Simulation summary

Compound	Symmetry	Case	Theory	Remark	Result
tetragonal Cu2 Hf1 Y1	P4/mmm, #123	at the lattice parameters of YHfZn2	r2SCAN	-	mean nearest-neighbour (NN) spacing 2.872 Å; average nearest-neighbor distance at the 13-coordinate Cu site 3.085 Å
cubic double perovskite strontium aluminum tantalate	-	+1% equibiaxial strain in (110)	optB88-vdW	-	computed Eg 3.62 eV
tetragonal Mo5 Nb2 W1	I4/mmm, #139	-	r2SCAN	-	volume 16.2 Å³/atom
cubic Cs1 N2 V1	Fd-3m, #227	-	HSE06	-	volume 17.7 Å³/atom
cubic K3 Nb1 S4	I-43m, #217	-	r2SCAN	-	volume 29.2 Å³/atom
orthorhombic Ag1 Br3 Fr2 I3 Lu1	Fmm2, #42	-	r2SCAN	-	volume 39.6 Å³/atom
monoclinic Al2 Na2 S3 Te1	C2, #5	-	HSE06	-	computed Eg 4.08 eV
monoclinic Br6 Hf1 Na2	C2/m, #12	-	HSE06	doubtful: it includes the strain energy of another functional's geometry	ΔHf -1.69 eV atom⁻¹
monoclinic Ga5 In1 S1 Se5	Cm, #8	-	rVV10	without LO-TO splitting	highest-frequency Γ mode without LO–TO splitting 302 cm^-1
monoclinic S1 Se3 Sn1 Zr1	Cm, #8	-	rVV10	-	volume 25.9 Å³/atom
trigonal Br6 Ga1 Ge1 Rb1	P312, #149	-	PBEsol	-	ΔHf -1.06 eV atom⁻¹
cubic O1 Sc1 Y3	Pm-3m, #221	-	optB86b-vdW	-	volume 22.5 Å³/atom